Calculated properties

1. (11-20)-oriented ordered Sc0.5In0.5N surface (space group R-3m), film thickness 9.8 Å: DFT-PBE ionization energy 4.2 eV
2. (100)-oriented ordered Sn0.25Si0.75 surface (space group P2/m), H-passivated thin film, t = 17.1 Å: SCAN ionization energy 4.5 eV
3. MgGeTi2O6, free-standing 2D crystal: DFT-r2SCAN (remark: doubtful) ionization energy 6.9 eV
4. KCl (potassium chloride), (001) thin film, around 12 Å in thickness: DFT-PBEsol ionization energy 6.3 eV
5. α-alane (AlH3), (11-20) face, film thickness 4.4 Å: DFT-PBEsol ionization energy 6.3 eV
6. (11-20)-oriented ordered InP0.4As0.6 surface (space group R3m), film thickness 6.5 Å: DFT-r2SCAN ionization energy 5.3 eV
7. (001)-oriented ZrGeO4 surface (space group I41/a), film thickness 10.7 Å: optB88-vdW ionization energy 7.6 eV
8. InGa2SbAs2 (space group P3m1), (11-20) surface, 8.6 Å film: DFT-HSE06 ionization energy 5.2 eV